First-principles data

At the LDA level, As1 Ga1 In1 P1 [Pm, monoclinic] ((100) in-plane biaxial strain of -1.2%) shows an energy relative to the unstrained cell of 2.366 meV/atom and a mean in-plane stress, positive in tension of -1.335 GPa.
At the EAM (force field) level, ZrMo₂ Laves phase ((001) in-plane biaxial strain of +0.8%) shows an energy relative to the unstrained cell of 2.541 meV/atom and a mean in-plane stress, positive in tension of 2.799 GPa.
According to PBE, a sheet of CaCdCl4 (-3% uniaxial strain in its plane, at right angles to a shortest lattice vector) has an energy relative to the unstrained cell of 3.577 meV/atom and a uniaxial stress, positive in tension of -0.687 N/m.
According to PET-OMat-S (machine-learned potential), Fe1 Se1 Te1 [Pmn2₁, orthorhombic] ((001) in-plane biaxial strain of +1%) has an energy relative to the unstrained cell of 2.901 meV/atom and a mean in-plane stress, positive in tension of 2.418 GPa.
According to PET-MAD-S 1.6+D3(BJ) (machine-learned potential), BiTe [P-3m1] (+1.6% biaxial strain in the (0001) plane) has an energy relative to the unstrained cell of 2.557 meV/atom and a mean in-plane stress, positive in tension of 0.703 GPa.
According to PBEsol, MnSnO3 [R3c] (+2% biaxial strain in the (0001) plane) has an energy relative to the unstrained cell of 8.674 meV/atom and a mean in-plane stress, positive in tension of 5.912 GPa.
At the MACE-MPA-0 (machine-learned potential) level, Cr2 N5 Ti3 [C2/m, monoclinic] (+1.6% biaxial strain parallel to (010), zero out-of-plane strain) shows an energy relative to the unstrained cell of 7.441 meV/atom and a mean in-plane stress, positive in tension of 7.766 GPa.
According to EAM (force field), Al16 Co7 Zr6 [Fm3̄m, cubic] (uniaxial strain ∥ [001]: +0.5%) has an energy relative to the unstrained cell of 0.039 meV/atom and a uniaxial stress, positive in tension of 0.172 GPa.
According to PBE, As2 Ga3 P1 [Imm2, orthorhombic] (uniaxial strain ∥ [001]: -2.25%) has an energy relative to the unstrained cell of 2.870 meV/atom and a uniaxial stress, positive in tension of -1.763 GPa.
At the PBE level, rock-salt BaTe [Fm-3m] (-2.4% uniaxial strain along [001]) shows an energy relative to the unstrained cell of 5.805 meV/atom and a uniaxial stress, positive in tension of -1.821 GPa.
At the MACE-MPA-0 (machine-learned potential) level, Pt1 Ru2 [C2/m, monoclinic] (sheared by +6.75% between the [001] and [010] axes) shows an energy relative to the unstrained cell of 32.95 meV/atom and a shear stress of 10.62 GPa.
At the EAM (force field) level, ordered W₀.₆Mo₀.₄ [C2/m, monoclinic] ((010) in-plane biaxial strain of +1%) shows an energy relative to the unstrained cell of 4.889 meV/atom and a mean in-plane stress, positive in tension of 4.852 GPa.